{"formula": "β-Si3N4", "sg": "P63/m", "case": "C on N's site, in its lowest form at each charge", "xc": "HSE06", "remark": "its two charges lie on unlike sites or axes; not checked against measurements", "transition level above valence band (0/-1) [eV]": 2.05, "pressure coefficient of the transition level's height above the valence band (0/-1) [meV/GPa]": -3, "pressure coefficient of the transition level's depth below the conduction band (0/-1) [meV/GPa]": 17}